DFT results

compound, space group, functional, result
Zr6CoBi2, "P-62m, no. 189", r²SCAN, n(Bi 6p) per atom summed over filled states 3.6; occupied Bi 6p band center relative to the Fermi level -3.51 eV
Ti8MnSi2, "Immm, no. 71", r²SCAN, Ti 3d PDOS at EF (states/eV/Ti atom) 0.77; Mn 3d PDOS at EF (states/eV/Mn atom) 0.43; Si 3p PDOS at EF (states/eV/Si atom) 0.11
Zr2TeSe, P4mm, r²SCAN, n(Zr 4d) per atom summed over filled states 3.2; occupied Zr 4d band center relative to the Fermi level -2.74 eV; n(Te 5s) per atom summed over filled states 1.7; occupied Te 5s band center relative to the Fermi level -12.44 eV; n(Te 5p) per atom summed over filled states 4.3; occupied Te 5p band center relative to the Fermi level -4.13 eV
Hf2FeSb, "P2_1/m, no. 11", r²SCAN, Fe-site μ_spin magnitude (incl. SOC) 1.88 μ_B
Ta4WMn, P4/mmm, r²SCAN, bulk elastic modulus 234 GPa
NbVS5, "P2_1/m, no. 11", r²SCAN+rVV10, C46 -13.6 GPa
La3Ge3Si2, "Cmcm, no. 63", r²SCAN, Bader partial charge averaged over La sites 1.41 e; Bader partial charge averaged over Ge sites -0.91 e; Bader partial charge averaged over Si sites -0.74 e
SbTeBr, P3m1, HSE06, theoretical minimum direct energy gap 1.26 eV; theoretical band gap with SOC 0.96 eV; theoretical min. direct gap (incl. SOC) 1.00 eV
Li2HfBr6, "P-31c, no. 163", r²SCAN+rVV10, density of states effective mass for electrons 7.7 m_e; 300 K effective density of conduction-band states NC 5.3e+20 cm^-3; ΔE to next CB 0.00 eV; hole effective mass 1.3 m_e; effective hole mass for density of states calculations 2.4 m_e; Nv at 300 K 9.2e+19 cm^-3
TlPdF4, "C2/c, no. 15", r²SCAN, E_form -1.70 eV/atom
NiRhP, "P-62m, no. 189", r²SCAN, Bader partial charge averaged over Ni sites 0.21 e; Bader partial charge averaged over Rh sites 0.02 e; Bader partial charge averaged over P sites -0.23 e
BaAuZn2Ga, "I4mm, no. 107", r²SCAN, hyperbolic bandwidth 0.00 eV; average interband contribution to Im(ε) in the 800–2500 nm range 34